Computed values

Compound	Case	Method	Remark	Result
a-Al₂O₃ (7.2 OH/nm²)	reaction Mo(CO)6 → Mo(CO)5* + CO at a full inhibitor layer of ethanol (bound by EtOH + OH* → C2H5O* + H2O; 5.4 per nm²), less one molecule per cell,, 1.11 nm² cell	r²SCAN+rVV10	not checked against measurements; one patch of a glass that a learned potential made; the separated products may be too high; the slab has a lower form	energy of the separated products relative to the separated reactants 2.11 eV
Ca-doped m-Hf₀.₅Zr₀.₅O₂ (P21/c), 3.12 cat% Ca, with 1.56% compensating O vacancies	clamped to the polar phase's (001) plane at -3% biaxial strain, in its own lowest orientation, one quasi-random Zr16Hf15CaO63 cell	HSE06 on r²SCAN+rVV10 geometries	not checked against measurements	highest occupied level relative to that of the polar Pca2_1 film, aligned at the anions -0.10 eV; ΔE_CBM vs polar Pca21 film (anion alignment) 0.00 eV
β-Si₃N₄(0001) with 6.0 OH/nm² and 6.0 NH/nm²	reaction N-H* + Hf(NMe2)4 → N-Hf(NMe2)3* + HNMe2 (Hf(NMe2)4 = tetrakis(dimethylamido)hafnium) at a full inhibitor layer of (dimethylamino)trimethylsilane (bound by SiMe3(NMe2) + H* → SiC3H9* + C2H7N; 2.0 per nm²), 1.50 nm² cell, gas at 10 Pa	transition-state theory on rev-vdW-DF2//r²SCAN+rVV10	not checked against measurements; from a constrained structure, not a true saddle; the slab has a lower form; with estimated vibrations	log10 of the forward rate constant from the adsorbed state (s⁻¹) at 250 °C -45.9
amorphous hydrogenated silicon carbide (a-SiC:H) containing 42 at.% hydrogen (Si₄₀C₄₄H₆₀ model)	reaction Si-H + H2O → Si-OH + H2 of one molecule with one Si-H bond, at one 1.49 Å bond picked for a low transition state, with the attacked Si bonded to H at 1.49, C at 1.85, C at 1.93 and C at 1.97 Å, and the leaving H to 1 Si	r²SCAN on r²SCAN+rVV10 geometries	barely checked against measurements; the glass is a bond-switching model; probably about 0.2 eV too low, to judge by coupled cluster on molecules	TS energy (relative to the isolated molecule and bare glass) 1.37 eV; activation energy relative to the molecule's lowest-energy state next to the bond 1.44 eV
alpha-quartz SiO₂	Ir_Si defect, charge +1, atom: Si with 4 O at 1.59 to 1.69 Å, 3.2 Å from the defect	PBEsol ΔSCF on r²SCAN geometries	such values missed their lab check; the frozen core may make Si's shifts 10 to 20% too large	change in silicon 2p binding energy from its perfect-crystal value 0.98 eV
H-atom loss on electron ionization of gaseous GeH(NH₂) (products: Ge(NH₂)⁺ + H + 2 e⁻)	-	B2GP-PLYP-D3(BJ)//ωB97X-D3(BJ)	not checked against measurements	thermochemical threshold E_th(0 K) 9.66 eV
Mo((CH3)3CN)(N(CH3)2) adsorbed on Mo(111)	-	rev-vdW-DF2	-	net Bader charge of the adsorbate -0.93 e; adsorption-induced work function change at a coverage of one adsorbate per 1.2 nm² -0.85 eV; largest harmonic frequency of the adsorbed species 2998 cm⁻¹
PF₃ adsorbed on Ru(0001) with an N precoverage of 3.8 nm⁻²	1.59 nm² cell	rev-vdW-DF2	this method missed its lab check on clean surfaces	ΔE_ads (negative for stable adsorption) -1.64 eV